Calculated properties

r²SCAN run on MnCu3 (No. 221) finished: theoretical energy band gap = 0.00 eV
r²SCAN run on Ho2NiAs2 (No. 194) finished: high-energy cut-off of the phonon spectrum = 34 meV
r2SCAN with spin–orbit coupling run on AgMg2AlS4 (No. 121), conduction electrons finished: Seebeck coefficient S at T = 900 K and doping concentration 1e+18 cm⁻³ = -470 μV/K, Seebeck coefficient S at T = 900 K and doping concentration 1e+19 cm⁻³ = -276 μV/K, Seebeck coefficient S at T = 900 K and doping concentration 1e+20 cm⁻³ = -115 μV/K
r²SCAN run on CdBeO2 (No. 122) finished: dimensionless Fröhlich coupling strength for electrons = 1.28, polaron binding energy E_pol (electron) = 85 meV, electron polaron effective mass = 0.43 m_0, mean LO phonon frequency ω_LO = 66 meV
r²SCAN run on Nd2O2(O2) (No. 12), calculated at 300 K finished: 50% thermal conductivity accumulation frequency at 100 nm grain size = 99 cm⁻¹, 90% thermal conductivity accumulation frequency at 100 nm grain size = 203 cm⁻¹
r²SCAN run on Sr5O(AsO4)3 (No. 176) (remark: without LO-TO splitting) finished: highest optical phonon frequency at Γ = 871 cm⁻¹
r2SCAN+rVV10 run on MnGaAlSe4 (No. 82) finished: average on-site harmonic force constant for manganese = 103 N/m, average on-site harmonic force constant for gallium = 158 N/m, average on-site harmonic force constant for aluminum = 173 N/m, average on-site harmonic force constant for selenium = 132 N/m
r²SCAN run on PrBS3 (No. 33) (remark: signs depend on the cell's orientation) finished: clamped-ion electro-optic coefficient r42 = -2.24 pm/V, clamped-ion electro-optic coefficient r23 = -2.21 pm/V, clamped-ion electro-optic coefficient r33 = 1.97 pm/V, clamped-ion electro-optic coefficient r51 = 0.35 pm/V, clamped-ion electro-optic coefficient r13 = 0.38 pm/V